Simulation summary

In3P2As (No. 25) by GFN1-xTB (tight binding) -> bulk modulus 62 GPa
Ge (No. 96), substitutional Re atom (site 1 of 2), 1 in every 48 substituted by TASK -> net spin moment of the cell 1 μB, largest spin moment on one atom 0.997 μB
Mn3Ir (Pm-3m) by rev-vdW-DF2 (remark: doubtful) -> net moment 0.2 μB/atom
TiZrAs2Te2 (No. 44), neutral Zr-on-Ti antisite defect, relative to the pure elements, supercell of 30 atoms by LDA (remark: doubtful: it includes the strain energy of another functional's geometry) -> defect formation energy -0.7 eV